Crystal  Space group  Case  Method  Remark  Result
AuSbS$_2$  P-1, triclinic  (1 0 0) face, film thickness 10.7 Å  HSE06  -  calculated E$_g$^dir 2.288 eV
ZrMoN$_2$  P-6m2, hexagonal  point defect $\mathrm{F_{N}}$ (next to 3 Mo and 2 Zr), on 1 of 16 sublattice sites  HISS  -  average DOS within approximately ±0.4 eV of the Fermi level 0.232 states/eV per atom
MgTi  P4/nmm, tetragonal  point defect $\mathrm{Mn_{Mg}}$, on 1 of 18 sublattice sites  HSE06  -  average DOS within approximately ±0.4 eV of the Fermi level 0.359 states/eV per atom; spin polarisation of the electronic states near the Fermi level -16.50 %; max. atomic spin moment m$_s$ 4.510 μ_B
Hf4CuZn3  P4/mmm  (110) surface, 11.4 Å film  r2SCAN+D3(BJ)  -  workfunction 4.3 eV
BaAg$_3$Sb$_2$  C2/m, monoclinic  -  r²SCAN  -  cell parameter a 17.63 angstrom; unit cell dimension b 4.674 angstrom; c-axis lattice parameter 8.382 angstrom; ρ 7.464 g/cm^3; mean nearest-neighbour distance 2.931 angstrom; ∠(a, c) of the conventional cell 114.8 deg
Ir6Te15Se  P-1  far pair  r²SCAN  -  minimum distance between the two selenium atoms 5.321 angstrom
rock-salt PbTe  -  point defect $\mathrm{Ta_{Pb}}$, on 1 of 16 sublattice sites  HSE06  -  net spin magnetization integrated over the cell 3 μ_B; max. atomic spin moment m$_s$ 1.739 μ_B
gamma-TiAl  P4/mmm  Ru substituting for Ti, 12.5% Ru  PBEsol  -  average DOS within approximately ±0.4 eV of the Fermi level 0.863 states/eV per atom
GaAl$_5$P$_3$As$_3$  Pm, monoclinic  neutral point defect $\mathrm{Vac_{P}}$ (site 2 of 3), cell size N$_{atoms}$ = 24  TM  -  calculated widest gap in the density of states around E$_F$ 0.565 eV; calculated E$_{gap}$ (HOMO-LUMO) 0.000 eV
Hf2ZrIrN  Cmcm  Sn substituting for Ir, 1 in 6  r2SCAN+SOC  -  ΔE$_{sub}$ 1.9 eV
YCoRuGe$_2$  I-4m2, tetragonal  (1 0 0) face, film thickness 4.0 Å  rev-vdW-DF2  doubtful: it includes the strain energy of another functional's geometry  surface energy per unit area 1.8 J/m^2
Ta$_3$Mo$_2$  I4/mmm, tetragonal  (1 1 0) face, film thickness 4.5 Å  HSE06  doubtful: it includes the strain energy of another functional's geometry  surface energy per unit area 2.9 J/m^2
Sc$_2$CoAl$_8$  P4/mmm, tetragonal  neutral point defect $\mathrm{C_{i}}$, cell size N$_{atoms}$ = 33  AM05  -  average DOS within approximately ±0.4 eV of the Fermi level 0.320 states/eV per atom
Mg$_2$Zn$_2$Sn$_3$HgTe$_8$  C2, monoclinic  -  PBEsol  doubtful: the cell and its end members may not have kept one structure  excess enthalpy over a mechanical mixture of I-42m MgZnHg$_2$Te$_4$ and I-42m MgZnSn$_2$Te$_4$ 9.654 meV/atom
Au$_8$Ag$_3$Al$_2$  Cmmm, orthorhombic  (0 1 0) face, film thickness 22.4 Å  HSE12  -  calculated E$_{gap}$ 0.0 eV
GaB2P2Sb  P3m1  neutral B interstitial, 24-atom cell  HSE06  -  calculated E$_{gap}$ (HOMO-LUMO) 0.000 eV